compound & space group & functional & remark & energy of mixing from CaS and PbS in the Fm-3m structure [meV/atom] \\
\hline
tetragonal CaPbS2 (calcium lead sulfide) & P4/mmm, no. 123 & DFT (PBEsol) & doubtful & 13.89 \\
cubic Ca3PbS4 (calcium lead sulfide) & Pm-3m, no. 221 & DFT (PBEsol) & doubtful & 11.56 \\